DFT results

crystal  space group  system  theory  result
Cd7STe6  #160  neutral tellurium vacancy (V_{Te}) (site 5 of 6), relative to the pure elements, supercell of 42 atoms  DFT-r2SCAN  E_f 2.80 eV
Y4RuIr  #15  neutral ruthenium vacancy (V_{Ru}), 24-atom supercell  DFT (LDA)  density of states N(E) averaged over approximately EF ± 0.4 eV 0.951 states/eV per atom
ZnMoO4  #13  rhenium at the zinc position (Re_{Zn}), 1 in every 4 substituted  DSH  theoretical ε(lowest unoccupied) − ε(highest occupied) 1.816 eV; net μ_spin per cell 1 μ_B
Hf2CrSi2  #127  -  DFT (LDA)  density of states N(E) averaged over approximately EF ± 0.4 eV 0.545 states/eV per atom